Calculated properties

Formula  Space group  Case  Method  Remark  Result
clean Si(001)-2×1  -  band of the bend of OH bonded to Si (mixed with the Si-O stretch of OH bonded to Si; one mode per cell) at the reacting site after the step H2O(g) → OH* + H* (at the two atoms of one dimer (bare Si and bare Si)), 2.4 nm² cell  r2SCAN+rVV10  the product may have lower forms  share of the named motion in the band 48 %
trigonal HfS2  #164  1T polytype, uniaxial tension along [10-10], all other stress components relaxed  r2SCAN+rVV10  -  strain energy (at 1% tensile strain) 1.0 meV/atom; strain energy (at 2.5% tensile strain) 6.2 meV/atom; strain energy (at 5% tensile strain) 23.8 meV/atom; strain energy (at 7.5% tensile strain) 51.6 meV/atom; strain energy (at 10% tensile strain) 88.2 meV/atom; strain energy (at 12.5% tensile strain) 132.1 meV/atom
bare α-Al2O3(1-102)  -  etch step COF2(g) → COF (on 1 Al and 1 O) + F (on 1 Al) (COF2 breaking its C-F bond), 1.22 nm² cell  rev-vdW-DF2//r2SCAN+rVV10  not checked against measurements  adsorption energy before reaction (negative if bound) -0.39 eV; reaction energy (from the separated reactants to the product) -2.48 eV
wurtzite AlN  -  complex of Zr on the Al site and O on the N site, charge -1, spin 1/2, about Cs symmetry, nucleus: Al with 4 N at 1.87 to 1.89 Å, 2.95 Å from the atom with the most spin, mean of 2 alike  r2SCAN on HSE06 geometries  the isotropic part lacks core polarization  isotropic ²⁷Al hyperfine coupling a 6.09 MHz; axial ²⁷Al hyperfine coupling b (A∥ = a + 2b) 0.91 MHz